| formula | theory | isotropic shear modulus [GPa] | isotropic Young's modulus [GPa] | isotropic Poisson's ratio | elastic constant C11 [GPa] | elastic constant C12 [GPa] | elastic constant C13 [GPa] | lab value |
|---|---|---|---|---|---|---|---|---|
| ZnAl2O4 spinel | r2SCAN | 110 | 281 | 0.279 | 306 | 166 | 166 | shear modulus 95.1 GPa (gahnite, Voigt-Reuss-Hill average, Brillouin scattering), Young's modulus 230 GPa (ceramic), C11 295 GPa (spinel, single crystal, 298 K, Brillouin scattering), C12 163 GPa (spinel, single crystal, 298 K, Brillouin scattering) |